## free-standing brookite TiO₂(001) slab with 6 cation layers, indexed using lattice constants 9.2 × 5.4 × 5.1 Å, double-sided O adsorption as peroxo species, +2 O per face per lateral cell of 50 Å²
LDA on r2SCAN+rVV10 geometries results
remark: not checked against measurements; these methods wrongly put other TiO2 phases below rutile
E − E(bulk P42/mnm rutile + free O₂) at 0 K: 314.7 meV per cation
E_bulk(parent crystal) − E_bulk(rutile, P42/mnm): -31.7 meV per cation